Formula; Symmetry; Case; Functional; Remark; Result
lithium silver hydride LiAgH2; Pmn2_1; -; PET-MAD-S 1.6+D3(BJ) (machine-learned potential); -; lowest optical phonon frequency at Γ (imaginary shown as negative) 31.30 1/cm
KNaI2; R-3m; +1.5% biaxial strain in the (0001) plane; PET-MAD-S 1.6 (machine-learned potential); -; lowest optical phonon frequency at Γ (imaginary shown as negative) 52.94 1/cm
GeSb2S4; -; sheet; SevenNet-0 (machine-learned potential); -; lowest optical phonon frequency at Γ (imaginary shown as negative) 24.89 1/cm
Al3P2As; P3m1; -; PET-MAD-S 1.6 (machine-learned potential); -; lowest optical phonon frequency at Γ (imaginary shown as negative) 79.43 1/cm
Zn5S4Se; Cm; -; MACE-MPA-0 (machine-learned potential); -; lowest optical phonon frequency at Γ (imaginary shown as negative) 68.06 1/cm
cesium rubidium platinum chloride CsRbPtCl6; F-43m; P = 4 GPa; PET-MAD-S 1.6 (machine-learned potential); -; lowest optical phonon frequency at Γ (imaginary shown as negative) 81.87 1/cm
In4TeSe2S; P3m1; -; PET-MAD-S 1.6+D3(BJ) (machine-learned potential); -; lowest optical phonon frequency at Γ (imaginary shown as negative) 19.55 1/cm
rhombohedral AgBiSe2; R-3m; +3.6% uniaxial strain along [11-20], other dimensions held; MACE-MPA-0 (machine-learned potential); -; lowest optical phonon frequency at Γ (imaginary shown as negative) 21.60 1/cm
2H-GaAs; -; under biaxial strain of +2.4% in the (0001) plane; Tersoff (force field); -; lowest optical phonon frequency at Γ (imaginary shown as negative) 101.3 1/cm
tantalum hydride TaH2; Fm-3m; -; DFT (LDA); -; lowest optical phonon frequency at Γ (imaginary shown as negative) 1142 1/cm
AgCuAl; P3m1; at 3 GPa; DFT-PBEsol; -; lowest optical phonon frequency at Γ (imaginary shown as negative) 86.67 1/cm
Ga2SeS; P2_1/m; -; PET-OMAD-S+D3(BJ) (machine-learned potential); -; lowest optical phonon frequency at Γ (imaginary shown as negative) 47.76 1/cm
Ruddlesden-Popper TiSr2O4; I4/mmm; P = 10 GPa; PET-OMAD-S (machine-learned potential); -; lowest optical phonon frequency at Γ (imaginary shown as negative) 133.6 1/cm
YInAs4Al2N8; Cm; -; PET-MAD-S 1.6 (machine-learned potential); -; lowest optical phonon frequency at Γ (imaginary shown as negative) -504.8 1/cm
BeSiN2; P-6m2; -; PET-MAD-S 1.6 (machine-learned potential); -; lowest optical phonon frequency at Γ (imaginary shown as negative) -411.3 1/cm
CsCl-type RbBr; -; +2.25% axial strain in the [110] direction; DFT-PBE; -; lowest optical phonon frequency at Γ (imaginary shown as negative) 51.65 1/cm
tungsten sulfide WS2; -; isolated sheet, in-plane ε_xx = ε_yy = +1.6%; Stillinger-Weber (force field); -; lowest optical phonon frequency at Γ (imaginary shown as negative) 276.1 1/cm
Lu3PbS4; Pm-3m; on the lattice of Lu3ScS4; SevenNet-0 (machine-learned potential); -; lowest optical phonon frequency at Γ (imaginary shown as negative) 16.52 1/cm
Zn4S3Se; Pm; -; DFT-PBEsol; -; "lowest optical phonon frequency at Γ (imaginary shown as negative) 56.30 1/cm; mean electronic dielectric constant ε_∞ 6.303; long-wavelength index of refraction (isotropic average) 2.510"
MoWS2Se2; P-6m2; -; GFN1-xTB (tight binding); doubtful: it relaxed to a cell whose proportions differ from the given one's by over 8%; lowest optical phonon frequency at Γ (imaginary shown as negative) 24.29 1/cm
2H-WSSe; -; under +4.5% shear between [1-100] and [11-20]; PBE+D3(BJ); -; "lowest optical phonon frequency at Γ (imaginary shown as negative) 27.37 1/cm; mean electronic dielectric constant ε_∞ 12.52; long-wavelength index of refraction (isotropic average) 3.538"
magnesium zinc oxide MgZnO2; P-4m2; under biaxial strain of +1.2% in the (100) plane; DFT-PBE; -; lowest optical phonon frequency at Γ (imaginary shown as negative) 178.0 1/cm
Hf2GeSiO8; Cmmm; -; DFT-PBEsol; -; "lowest optical phonon frequency at Γ (imaginary shown as negative) 59.19 1/cm; mean electronic dielectric constant ε_∞ 4.526; long-wavelength index of refraction (isotropic average) 2.127"
L12 AuPd3; -; -; DFT-r2SCAN; -; lowest optical phonon frequency at Γ (imaginary shown as negative) 121.6 1/cm
intermetallic Cu7Ga; P2/m; -; GFN1-xTB (tight binding); doubtful: it relaxed to a cell whose proportions differ from the given one's by over 8%; lowest optical phonon frequency at Γ (imaginary shown as negative) -40.22 1/cm
Na2Si2O5; P4/mmm; -; SevenNet-l3i5 (machine-learned potential); -; lowest optical phonon frequency at Γ (imaginary shown as negative) 179.3 1/cm
GeGa2Te4; I-4m2; -; DFT-PBEsol; -; lowest optical phonon frequency at Γ (imaginary shown as negative) -40.03 1/cm
rocksalt TiN; Fm-3m; under biaxial strain of +1.5% in the (001) plane; GFN1-xTB (tight binding); -; lowest optical phonon frequency at Γ (imaginary shown as negative) 251.6 1/cm
barium titanium tantalum oxide Ba2TiTaO6; P4/mmm; under +1.12% shear between [100] and [001]; SevenNet-0 (machine-learned potential); -; lowest optical phonon frequency at Γ (imaginary shown as negative) 88.60 1/cm
NbSi2C2Sn; P3m1; -; PET-OMat-S (machine-learned potential); -; lowest optical phonon frequency at Γ (imaginary shown as negative) 49.42 1/cm
Al5CuPt2IrCo; Pm; -; SevenNet-0 (machine-learned potential); -; lowest optical phonon frequency at Γ (imaginary shown as negative) 43.58 1/cm
scandium gallium oxide ScGaO3; R3c; lattice fixed to that of InGaO3; PET-OMAD-S (machine-learned potential); -; lowest optical phonon frequency at Γ (imaginary shown as negative) 144.6 1/cm